First-principles data

the study of doping limits (r²SCAN, against HSE06's band edges) run on ZnMgS2 (space group P-4m2, tetragonal) finished: depth of the n-type pinning level below the bottom of the conduction band = 0.02 eV, p-type Fermi level limit above E_v = 0.19 eV, max(n-type doping limit below CBM, p-type doping limit above VBM) = 0.19 eV
the study of doping limits (r²SCAN+rVV10, against HSE06's band edges) run on Cs4BaI6 (space group R-3c) finished: depth of the n-type pinning level below the bottom of the conduction band = -0.05 eV, p-type Fermi level limit above E_v = 0.76 eV, max(n-type doping limit below CBM, p-type doping limit above VBM) = 0.76 eV
the study of doping limits (r²SCAN, against HSE06's band edges) run on GaBe2CuTe4 (space group I-42m, tetragonal) finished: depth of the n-type pinning level below the bottom of the conduction band = 0.74 eV, p-type Fermi level limit above E_v = 0.01 eV, max(n-type doping limit below CBM, p-type doping limit above VBM) = 0.74 eV
the study of doping limits (r²SCAN, against HSE06's band edges) run on AgCuHgSnSe4 (space group I-4) finished: depth of the n-type pinning level below the bottom of the conduction band = -0.37 eV, p-type Fermi level limit above E_v = 0.30 eV, minimum of the electron and hole doping limits = -0.37 eV
the study of doping limits (r²SCAN+rVV10, against HSE06's band edges) run on wurtzite LiCl finished: depth of the n-type pinning level below the bottom of the conduction band = 0.47 eV, p-type Fermi level limit above E_v = 0.63 eV
the study of doping limits (r²SCAN, against HSE06's band edges) run on SrP3 (space group C2/m, monoclinic) finished: depth of the n-type pinning level below the bottom of the conduction band = -0.31 eV, p-type Fermi level limit above E_v = -0.40 eV
the study of doping limits (r²SCAN+rVV10, against HSE06's band edges) run on Al2Cu2Te3Se (space group C2, monoclinic) finished: depth of the n-type pinning level below the bottom of the conduction band = 1.193 eV, p-type Fermi level limit above E_v = -0.22 eV
the study of doping limits (r²SCAN, against HSE06's band edges) run on Zn3Al2S6 (space group R3) finished: depth of the n-type pinning level below the bottom of the conduction band = 1.037 eV, p-type Fermi level limit above E_v = 0.99 eV
the study of doping limits (r²SCAN+rVV10, against HSE06's band edges) run on Na4SeS (space group P4/mmm, tetragonal) finished: depth of the n-type pinning level below the bottom of the conduction band = -0.73 eV, p-type Fermi level limit above E_v = 0.60 eV, minimum of the electron and hole doping limits = -0.73 eV
the study of doping limits (r²SCAN, against HSE06's band edges) run on MgLa2GeO6 (space group R-3, rhombohedral) finished: depth of the n-type pinning level below the bottom of the conduction band = 2.07 eV, p-type Fermi level limit above E_v = 1.25 eV
the study of doping limits (r²SCAN, against HSE06's band edges) run on Mo2Sr5N7 (space group P-1, triclinic) finished: depth of the n-type pinning level below the bottom of the conduction band = -0.04 eV, p-type Fermi level limit above E_v = -0.39 eV, minimum of the electron and hole doping limits = -0.39 eV
the study of doping limits (r²SCAN+rVV10, against HSE06's band edges) run on AgMg2InTe4 (space group I-42m) finished: depth of the n-type pinning level below the bottom of the conduction band = 0.52 eV, p-type Fermi level limit above E_v = 0.66 eV, max(n-type doping limit below CBM, p-type doping limit above VBM) = 0.66 eV